With r2SCAN, we obtain for the (11-20) face of rhombohedral NiCu2Al (R3m) (3.9 Å thick) a mean distance to the closest neighbouring atom of 2.399 Å, a film thickness t from the outermost nuclear positions of 2.954 Å and a smallest interatomic separation of 2.351 Å.
With r2SCAN, we obtain for the (100) face of tetragonal MgPt5Ag2 (I4/mmm) (7.9 Å thick) a mean distance to the closest neighbouring atom of 2.727 Å, a film thickness t from the outermost nuclear positions of 6.183 Å and a smallest interatomic separation of 2.679 Å.